| crystal | space group | system | functional | remark | initial-state Mg 2p core-level binding-energy shift relative to the perfect crystal, averaged over 6 atoms 2.1 Å from the defect center [eV] |
|---|---|---|---|---|---|
| MgO | Fm-3m | C on O's site, charge -2 | r²SCAN | such values missed their lab check, which had only other elements; the frozen core may make Mg's shifts 10 to 20% too large | -1.83 |